Computed values

crystal  space group  method  remark  result
Au5Bi4  I4/mmm  r²SCAN  -  density of states at the Fermi level 0.32 per eV per atom
BaAs  P-62m  r2SCAN+rVV10  -  electron density-of-states effective mass 0.45 mₑ; N_C (300 K) 7.6e+18 per cm³; energy distance from the lowest conduction band to the next 0.43 eV; effective mass of holes 1.3 mₑ; valence band DOS mass 1.9 mₑ; valence band effective density of states N_v at 300 K 6.7e+19 per cm³
hexavanadium tridecaoxide  Cm  r2SCAN+U  -  plasma frequency 1.28 eV; RMS Fermi velocity 3.61 ×10⁵ m/s; bulk resistivity × electron mean free path 111 ×10⁻¹⁶ Ω m²; lowest plasma frequency ω_p 0.11 eV; ω_p,max 2.17 eV; product of bulk resistivity and mean free path (ρ_0λ) along the optimal axis 39.2 ×10⁻¹⁶ Ω m²
Cs3Rb2NpO6  C2/m  r²SCAN  -  convex hull distance ΔE_hull 0.0 meV/atom; cohesive energy per atom 4.24 eV per atom; density 5.64 g/cc; formation energy with SOC -2.197 eV per atom
La4Ni2In5  P2/m  r²SCAN  -  EFG tensor eigenvalue V_zz for Ni 6.72 ×10²¹ V/m²; Ni-site field-gradient asymmetry parameter 0.37; modulus of the nickel nuclear quadrupole coupling e²Qq/h 26.3 MHz; highest zero-field quadrupole resonance frequency of the Ni nuclei 13.4 MHz
Yb5Ag3  I4/mcm  r²SCAN  -  colour parameter L* 85; a* coordinate in CIELAB color space 0.00; colour coordinate b* 2; CIELAB chroma 2
Ca2TeI2  R-3m  r2SCAN+rVV10  -  Ca–I nearest-neighbor distance 3.13 Å; Ca–Te nearest-neighbor distance 3.18 Å
PuBr3F  P1  r2SCAN+rVV10  -  theoretical smallest direct gap 0.73 eV; theoretical energy gap including spin-orbit interaction 0.65 eV
K3CeU3Se8  R-3m  r2SCAN+rVV10  -  saturation magnetic polarisation J_s 0.22 T; spin polarisation at the Fermi level 100 %
LaIr2Sn4  Pnma  r²SCAN  -  number of electrons in occupied 5d states per La atom 2.4; occupied La 5d band center relative to the Fermi level -3.14 eV; number of electrons in occupied 4f states per La atom 0.2; occupied La 4f band center relative to the Fermi level -1.87 eV; number of electrons in occupied 5d states per Ir atom 8.2; occupied Ir 5d band center relative to the Fermi level -2.88 eV
LaMgPd6  P4/mmm  r²SCAN  metallic, and in good metals electrons carry most of the heat  ratio of bulk modulus to shear modulus 3.43; longitudinal sound velocity 4.23 km/s; shear wave velocity 1.94 km/s; average speed of sound 2.19 km/s; Debye temperature T_D 253 K; minimum lattice contribution to the thermal conductivity 0.68 W/m·K
Ba2RhAuAs2  P-6m2  r2SCAN+rVV10  -  highest spin moment in any atom-centred sphere 0.30 Bohr magnetons
vanadium(IV) selenide  P21/m  r2SCAN+rVV10  -  average volume per atom 20.8 Å³/atom
ZrIr7  Fm-3m  r²SCAN  metallic, and in good metals electrons carry most of the heat  electronic thermal conductivity from the Wiedemann–Franz law at 300 K 79 W/m·K; ratio of bulk modulus to shear modulus 1.61; longitudinal sound velocity 5.47 km/s; shear wave velocity 3.19 km/s; average speed of sound 3.53 km/s; Debye temperature T_D 428 K; minimum lattice contribution to the thermal conductivity 1.1 W/m·K
Pd4Cu3In  I4/mmm  r²SCAN  -  number of electrons in occupied 4d states per Pd atom 9.4; occupied Pd 4d band center relative to the Fermi level -2.93 eV; number of electrons in occupied 3d states per Cu atom 9.8; occupied Cu 3d band center relative to the Fermi level -2.24 eV; number of electrons in occupied 5s states per In atom 1.2; occupied In 5s band center relative to the Fermi level -6.40 eV
NbPd9Au2  P4/mmm  r²SCAN  -  mean ε2 over 800–2500 nm (interband only, no Drude term) 59
SrFe2F6  C2/m  HSE06  -  theoretical electronic band gap 3.61 eV
ZrMnIr  Imma  r²SCAN  -  theoretical energy gap including spin-orbit interaction 0.00 eV
CdInCrO4  Imma  r2SCAN+U  -  average volume per atom 12.6 Å³/atom
Rb2SnCl4F2  C2/m  r2SCAN+rVV10  -  ΔH_f -2.21 eV per atom
BaFe2OS2  Pmmn  r²SCAN  -  EFG tensor eigenvalue V_zz for Ba 4.86 ×10²¹ V/m²; Ba-site field-gradient asymmetry parameter 0.59; modulus of the barium nuclear quadrupole coupling e²Qq/h 27.7 MHz; highest zero-field quadrupole resonance frequency of the Ba nuclei 14.6 MHz; EFG tensor eigenvalue V_zz for Fe 6.40 ×10²¹ V/m²; Fe-site field-gradient asymmetry parameter 0.53
CaLa2Y3Te6  C2/m  r2SCAN+rVV10  -  orbital-resolved DOS at E_F for Ca 3d (eV⁻¹ per Ca atom) 0.30; orbital-resolved DOS at E_F for La 5d (eV⁻¹ per La atom) 0.93; orbital-resolved DOS at E_F for La 4f (eV⁻¹ per La atom) 0.26; orbital-resolved DOS at E_F for Y 4d (eV⁻¹ per Y atom) 1.03; orbital-resolved DOS at E_F for Te 5s (eV⁻¹ per Te atom) 0.006; orbital-resolved DOS at E_F for Te 5p (eV⁻¹ per Te atom) 0.071
TlAlV2O8  C2/m  r²SCAN  -  electron effective mass in a direction tilted 3 degrees from the perpendicular to the ab plane 1.5 mₑ; conduction-band effective mass along b 3.1 mₑ; electron effective mass m_e* at 3° from a 4.5 mₑ
Er4OsBr4  C2/c  r2SCAN+rVV10  -  ΔE(VB1–VB2) 0.01 eV
ThIn  Pbcm  r²SCAN  -  plasma frequency 1.82 eV; RMS Fermi velocity 2.15 ×10⁵ m/s; bulk resistivity × electron mean free path 34.7 ×10⁻¹⁶ Ω m²; lowest plasma frequency ω_p 1.20 eV; ω_p,max 2.36 eV; product of bulk resistivity and mean free path (ρ_0λ) along the optimal axis 21.9 ×10⁻¹⁶ Ω m²
SrNi3Ti4O12  Im-3  r2SCAN+U  -  saturation magnetic polarisation J_s 0.34 T
Ba2La2MnW2O12  R-3m  r2SCAN+U  -  number of electrons in occupied 3d states per Mn atom 5.1; DOS-weighted average of E − E_VBM over occupied Mn 3d states -2.47 eV; number of electrons in occupied 5d states per W atom 2.9; DOS-weighted average of E − E_VBM over occupied W 5d states -6.18 eV; number of electrons in occupied 2p states per O atom 4.9; DOS-weighted average of E − E_VBM over occupied O 2p states -4.19 eV
CrMn2AsN  I-42m  HSE06  -  theoretical electronic band gap 0.00 eV
Th2Ni17-type Lu2Fe17  -  r²SCAN  -  ΔH_f -0.01 eV per atom
Ag3In2(AsO4)3  C2/c  r²SCAN  -  electron effective mass in a direction tilted 14 degrees from the perpendicular to the ab plane 0.30 mₑ; conduction-band effective mass along b 0.32 mₑ; electron effective mass m_e* at 14° from a 0.33 mₑ
Rb2NaHoCl6  I4/m  r2SCAN+rVV10  -  valence-band hole effective mass within the ab plane 4.9 mₑ; hole effective mass along the c axis 2.0 mₑ
GaTa2V2Se8  Imm2  r²SCAN  -  average volume per atom 21.9 Å³/atom